DFT results

| formula | symmetry | case | theory | remark | surface energy [J/m²] |
|---|---|---|---|---|---|
| MgGa2SiN4 | I-42m | (100) surface, 11.4 Å film | PET-OMAD-S (machine-learned potential) | - | 3.20 |
| barium gallium silicide (Ba2Ga3Si) | #187 | (11-20) surface, slab thickness = 4.3 Å | BLYP | doubtful: it includes the strain energy of another functional's geometry | 0.49 |
| HfV2O6 | C2/m | (110) surface, 6.5 Å film | MACE-MPA-0 (machine-learned potential) | - | 0.50 |
| ordered Hg0.6Zn0.4Se0.2Te0.8 | #44 | (010) surface, slab thickness = 8.9 Å | GGA-PBEsol | - | 0.23 |
| intermetallic CaMgCu | #189 | (10-10) surface, slab thickness = 13.0 Å | SevenNet-l3i5 (machine-learned potential) | - | 0.52 |
| hafnium copper germanide (HfCuGe2) | #129 | (100) surface, slab thickness = 5.6 Å | PET-OMAD-S (machine-learned potential) | - | 1.83 |
| indium telluride (In3Te) | #166 | (11-20) surface, slab thickness = 6.2 Å | LDA | doubtful: it includes the strain energy of another functional's geometry | 0.42 |
| anatase HfO2 | #141 | (110) surface, slab thickness = 8.4 Å | GGA-PBEsol | - | 1.77 |